Calculated properties

Bi3AlSe6 (space group R3m) by LDA -> calculated smallest valence-to-conduction band gap at the same k-point 0.547 eV
MnIr3 (space group P4/mmm) by WC (remark: not the ground state) -> density of states within about 0.4 eV of the Fermi energy 0.997 states/eV per atom, highest spin moment of any atom 2.264 μ_B
La2AlGaO6 (space group R-3) by HSE (remark: doubtful: the cell and its end members may not have kept one structure) -> mixing enthalpy with respect to R-3c LaAlO3 and R-3c LaGaO3 3.739 meV/atom
Cs1 H2 Si1 (space group C2) by PET-OMAD-S (machine-learned potential) -> Debye temperature (elastic) 132.4 K
Ca1 La2 Mg1 (space group Pmm2) by MS0 -> E_f 0.0 eV atom⁻¹
In1 Sb1 Sn1 (space group P3m1), ε_[0001] = -1.5%, uniaxial by LAK -> density of states within about 0.2 eV of the Fermi energy 0.358 states/eV per atom
Cu2 Sc1 Sn3 (space group P6/mmm) by PET-OMat-S (machine-learned potential) -> E_f 0.1 eV atom⁻¹
Br1 Cl3 Cs1 Mg1 Rb1 (space group I4mm) by DD-r2SCANH -> calculated energy band gap 7.8 eV